## Sr2IrGe in R3m
r²SCAN results
formation energy: -0.55 eV/atom

## ZrNiSi in I4/mmm
SevenNet-l3i5 (machine-learned potential) results
formation energy: -0.90 eV/atom

## CoCu2Al3 in P3m1
GGA-PBEsol results
formation energy: -0.13 eV/atom

## La3Pt2NiZnSn2 in Amm2
HSE06 results
remark: doubtful: it includes the strain energy of another functional's geometry
formation energy: -0.98 eV/atom

## SnO in Pca21
rev-vdW-DF2 results
formation energy: -1.43 eV/atom
measured: SnO (P4/nmm): formation enthalpy -280.7 kJ/mol (298 K)

## Ta2NbO6 in P42/mnm
MACE-MPA-0 (machine-learned potential) results
formation energy: -2.72 eV/atom

## Mg2MnSe3 in Imm2
r²SCAN results
remark: not the ground state
formation energy: -1.29 eV/atom

## HfTiV10 in C2/m
GGA-PBEsol results
formation energy: 0.09 eV/atom

## Ti3W4 in Fmm2
r²SCAN results
formation energy: 0.01 eV/atom

## MgZn2Se3 in I-4m2
r²SCAN results
formation energy: -1.04 eV/atom

## HgZn4Se2S2Te in Pm
LDA results
remark: doubtful: it includes the strain energy of another functional's geometry
formation energy: -0.56 eV/atom

## Ag2GeSbS4 in Pmn21
r²SCAN results
formation energy: -0.20 eV/atom

## Ti4WCo3 in P4/mmm
r²SCAN+rVV10 results
formation energy: -0.20 eV/atom

## MnCoO4 in C2/m
rVV10 results
remark: doubtful
formation energy: -1.41 eV/atom

## Ag2CuSbTe4 in I-42m
r²SCAN results
formation energy: -0.05 eV/atom

## Mo3S5Te in Cm
r²SCAN+D3(BJ) results
formation energy: -0.92 eV/atom

## Ca2La3Ir2 in C2/m
GGA-PBEsol results
formation energy: -0.43 eV/atom

## Cr8Ru in I4/mmm
GGA-PBEsol results
formation energy: 0.05 eV/atom

## Cs2TaBr2Cl2I2 in Fmmm
r²SCAN+SOC results
formation energy: -1.62 eV/atom

## Ta2Nb7 in C2/m
PET-OMAD-S (machine-learned potential) results
formation energy: 0.00 eV/atom

## Y4PtZn2Al in R-3m
HSE06 results
remark: doubtful: it includes the strain energy of another functional's geometry
formation energy: -0.69 eV/atom

## Cr2CuAgSbS6 in C2
GGA-PBEsol results
formation energy: -0.40 eV/atom

## FeIr3Rh12 in P4/mmm
optB86b-vdW results
remark: doubtful: it includes the strain energy of another functional's geometry
formation energy: -0.02 eV/atom

## YScTi2V2Ir4 in C222
LDA results
formation energy: -0.61 eV/atom

## Ta4Pt4AlIn3 in P-43m
r²SCAN results
formation energy: -0.57 eV/atom

## Ni7Ge in P-6m2
revTPSS results
remark: doubtful: it includes the strain energy of another functional's geometry
formation energy: -0.14 eV/atom

## RbKPtTe2 in Imm2
HSE06 results
remark: doubtful: it includes the strain energy of another functional's geometry
formation energy: -0.97 eV/atom

## KSnFI2 in P21/m
LDA results
remark: doubtful: it includes the strain energy of another functional's geometry
formation energy: -1.82 eV/atom

## CsLi3Nb4S12 in Im-3
HSE06 results
formation energy: -0.97 eV/atom

## NbS2 in R3m
MACE-MPA-0 (machine-learned potential) results
remark: doubtful: it includes the strain energy of another functional's geometry
formation energy: -0.98 eV/atom
measured: NbS2 (phase not stated): formation enthalpy -356 kJ/mol (298.15 K)

## BiIn3Se6 in P21/m
r²SCAN results
formation energy: -0.60 eV/atom

## VCr2Mn in F-43m
rMS-RPBEl results
remark: doubtful: it includes the strain energy of another functional's geometry
formation energy: -0.09 eV/atom